Calculated properties

r2SCAN meta-GGA run on Mo2 Re1 S5 Se1, two-dimensional (2D) nanosheet, in-plane εxx = εyy = +1.6% (remark: doubtful) finished: electronic density of states near the Fermi level (within about 0.2 eV) = 0.252 states/eV per atom
WC run on Co1 Cu1 Fe1 in No. 156, at the lattice parameters of FeCoPt finished: electronic density of states near the Fermi level (within about 0.2 eV) = 1.185 states/eV per atom, average band velocity magnitude at EF = 2.202 10⁵ m/s, spin polarisation near the Fermi level = -68.66 %, highest spin moment of any atom = 2.596 Bohr magnetons
LDA+SOC run on Hf1 Mo1 S4 in No. 187, -0.5% biaxial strain parallel to (0001) (remark: doubtful) finished: electronic density of states near the Fermi level (within about 0.2 eV) = 0.131 states/eV per atom
DFT (PBE) run on C2 Si1 V1 in No. 156 finished: electronic density of states near the Fermi level (within about 0.2 eV) = 0.418 states/eV per atom
r2SCAN meta-GGA run on Hf3 Te4 in No. 166, +1.5% biaxial strain parallel to (0001) finished: electronic density of states near the Fermi level (within about 0.2 eV) = 0.683 states/eV per atom
DFT (PBE) run on Co1 Cu1 Si2 in No. 26 finished: electronic density of states near the Fermi level (within about 0.2 eV) = 0.302 states/eV per atom
DFT (PBE) run on LuNi₂B₂C (lutetium nickel borocarbide) in No. 139 finished: electronic density of states near the Fermi level (within about 0.2 eV) = 0.492 states/eV per atom
rSCAN run on zinc-blende GaBi in F-43m, +1% uniaxial strain along [110], other dimensions held finished: electronic density of states near the Fermi level (within about 0.2 eV) = 0.065 states/eV per atom
DFT (PBEsol) run on Ge2 Si4 W3 in No. 42 (remark: doubtful) finished: electronic density of states near the Fermi level (within about 0.2 eV) = 0.126 states/eV per atom
DFT-LDA run on Hf1 Se1 Te1 in No. 156 finished: electronic density of states near the Fermi level (within about 0.2 eV) = 0.222 states/eV per atom, average band velocity magnitude at EF = 4.341 10⁵ m/s
vdW-DF run on C2 Si2 Sn1 Ti1 in No. 156 finished: electronic density of states near the Fermi level (within about 0.2 eV) = 0.407 states/eV per atom, highest spin moment of any atom = 0.249 Bohr magnetons
DFT-LDA run on Ba1 H3 In1 in No. 221, at the lattice parameters of LiBaH₃ finished: electronic density of states near the Fermi level (within about 0.2 eV) = 0.413 states/eV per atom
DFT-LDA run on Nb1 Si4 Ti1 in No. 38 finished: electronic density of states near the Fermi level (within about 0.2 eV) = 0.408 states/eV per atom
DFT-LDA run on Cd1 Pb1 Te2 in No. 166, +1.5% biaxial strain parallel to (0001) (remark: doubtful) finished: electronic density of states near the Fermi level (within about 0.2 eV) = 0.137 states/eV per atom
TPSS run on Al1 Nb1 O2 Se2 in No. 65 finished: electronic density of states near the Fermi level (within about 0.2 eV) = 0.380 states/eV per atom
DFT (PBEsol) run on Ge1 Pt4 Si3 in No. 6, uniaxially strained by -1% along [100] finished: electronic density of states near the Fermi level (within about 0.2 eV) = 0.235 states/eV per atom, E_strained − E_unstrained = 0.948 meV atom⁻¹, tension-positive uniaxial stress = -1.907 GPa
AM05 run on IrCu2 in I4/mmm, -1.5% biaxial strain in the (110) plane, other dimensions held finished: electronic density of states near the Fermi level (within about 0.2 eV) = 0.862 states/eV per atom, average band velocity magnitude at EF = 3.852 10⁵ m/s, E_strained − E_unstrained = 8.709 meV atom⁻¹, direction-averaged in-plane stress σip (positive for tension) = -7.758 GPa
revPBE run on Mo3 S12 W1, two-dimensional (2D) nanosheet finished: electronic density of states near the Fermi level (within about 0.2 eV) = 0.350 states/eV per atom
r2SCAN meta-GGA run on Au1 La3 in No. 194 finished: electronic density of states near the Fermi level (within about 0.2 eV) = 1.102 states/eV per atom
DFT (PBEsol) run on As1 In4 P1 Sb2 in No. 8, +2% biaxial strain parallel to (001) (remark: doubtful) finished: electronic density of states near the Fermi level (within about 0.2 eV) = 0.040 states/eV per atom
rSCAN run on Au1 Nb6 Pt1 in No. 200, -2.4% biaxial strain parallel to (001) finished: electronic density of states near the Fermi level (within about 0.2 eV) = 1.137 states/eV per atom
DFT-LDA run on Ge1 Nb1 Si1 V1 in No. 25, at p = 10 GPa finished: electronic density of states near the Fermi level (within about 0.2 eV) = 0.456 states/eV per atom
r2SCAN meta-GGA run on C1 Ge3 Si3 Sn1 in No. 6, +1% biaxial strain parallel to (001) finished: electronic density of states near the Fermi level (within about 0.2 eV) = 0.115 states/eV per atom, E_strained − E_unstrained = 2.047 meV atom⁻¹, direction-averaged in-plane stress σip (positive for tension) = 1.711 GPa
DFT (PBE) run on Hf1 Mo1 N2 in No. 164, +1.6% biaxial strain parallel to (112̄0) finished: electronic density of states near the Fermi level (within about 0.2 eV) = 0.281 states/eV per atom, average band velocity magnitude at EF = 3.502 10⁵ m/s, E_strained − E_unstrained = 10.79 meV atom⁻¹, direction-averaged in-plane stress σip (positive for tension) = 9.774 GPa